Simulation summary

| crystal | symmetry | system | functional | remark | result |
|---|---|---|---|---|---|
| Zr6ScN8 | Fm-3m | - | DFT-r2SCAN | - | cell parameter a 9.078 Å |
| RhV7 | I4/mmm | - | DFT-r2SCAN | - | atomic volume 13 Å³/atom |
| AlIrTiMg | F-43m | - | DFT-PBEsol | - | theoretical min. direct gap 1.288 eV |
| TaVRh6 | P4/mmm | Hf substituting for Ta, 1 in 4 | TM | doubtful: it includes the strain energy of another functional's geometry | ΔE_sub -0.7 eV |
| PdCoAs6 | C2/m | point defect P_As (site 3 of 4), 1 in 24 | DFT-HSE06 | - | near-Fermi-level density of states (DOS, window half-width ≈ 0.4 eV) 0.293 states/eV per atom |
| TiWNb2O8 | Cmmm | - | SCAN+rVV10 | doubtful: it includes the strain energy of another functional's geometry | formation energy -2.8 eV/atom |
| InGaAs2 | Amm2 | (110) surface, 8.7 Å film | SG4 | - | WF 4.2 eV |
| Zn5HgS5Se | P3m1 | - | DFT-r2SCAN | - | cell parameter a 3.888 Å; c lattice constant 19.32 Å |
| HgCd4SSe4 | Imm2 | (1 0 0) surface, 4.3 Å film | BLYP | - | IP 5.5 eV |
| Cu3Au5In | Imm2 | - | DFT-r2SCAN | - | bulk elastic modulus 138 GPa |
| Al2CuAgS4 | I-42m | point defect In_Al, 1 in 8 | DFT-PBEsol | - | ΔE_sub 1.3 eV |
| stetindite (CeSiO4) | - | (1 1 0) surface, 4.9 Å film | DFT-PBEsol | - | IP 7.3 eV |
| HfInAgS4 | Imma | point defect Ag_Hf^{0}, 56-atom cell | HSEsol | - | theoretical largest energy gap near the Fermi level 0.891 eV; net spin magnetisation per cell 1 μB; max. atomic spin moment m_s 0.170 μB |
| Mn6Fe4CoGe | Amm2 | - | DFT-PBEsol | - | magnetic moment per atom 1.5 μB/atom |
| Y2SSe2 | Cmcm | point defect Sb_S, 1 in 6 | r²SCAN+rVV10 | doubtful | net spin magnetisation per cell 0.333 μB; max. atomic spin moment m_s 0.117 μB |
| antiferroelectric NaCN | Pmmn | - | DFT-HSE06 | - | theoretical VBM–CBM gap 6.9 eV |
| ordered PtSe1.5Te0.5 | - | sheet | HLE17 | - | conduction band minimum below the vacuum level 6.1 eV |
| Ba2RhNi | R3m | (11-20) surface, 6.4 Å film | PBEsol+DMFT | - | max. long-lived d moment (PM state) 0.342 μB; largest equal-time local magnetic moment of any d shell 1.059 μB; m*/m_band 1.513 |
| GaPtZr4 | P4/mcc | (1 0 1) surface, 6.3 Å film | PET-OMat-S (machine-learned potential) | - | γ_surf 1.6 J m⁻² |
| Sn4Ge3Si5 | Pm | point defect Si_i^{0}, 24-atom cell, from the pure elements | rev-vdW-DF2 | doubtful: it includes the strain energy of another functional's geometry | ΔE_f 2.5 eV |
| Ti3WRu2 | - | (110) film, about 9 Å thick, with Co for the outermost Ru | DFT-r2SCAN | doubtful | WF 4.4 eV |
| Mo5Si3 | C2/c | point defect Fe_Si (next to 8 Mo and 2 Si), 1 in 12 | r²SCAN+rVV10 | - | ΔE_sub 1.6 eV |
| MgCd7O8 | P3m1 | Zn substituting for Cd (site 2 of 3), 1 in 21 | HSE12s | - | theoretical largest energy gap near the Fermi level 1.762 eV; theoretical E_LUMO − E_HOMO 1.762 eV |
| Mo2NbTiN4 | P-6m2 | (11-20) surface, 4.3 Å film | BEEF-vdW | - | WF 4.0 eV |